DFT results

C4H3BrN2 (P21/c) | HSE06+D3(BJ) | lowest zone-centre optic mode frequency (negative when imaginary) 23.62 cm^-1
MnSiAl2 (I4/mmm) | MACE-MPA-0 (machine-learned potential) | lowest zone-centre optic mode frequency (negative when imaginary) 177.8 cm^-1
Cu<sub>3</sub>Sc<sub>3</sub>Se<sub>8</sub>Si (P-4) | PET-MAD-S 1.6 (machine-learned potential) | lowest zone-centre optic mode frequency (negative when imaginary) 31.06 cm^-1
GeO<sub>8</sub>Si<sub>3</sub> (Cmmm) | GGA-PBEsol | lowest zone-centre optic mode frequency (negative when imaginary) 200.4 cm^-1 | average electronic part of the relative permittivity 3.670 | polarization-averaged long-wavelength refractive index 1.916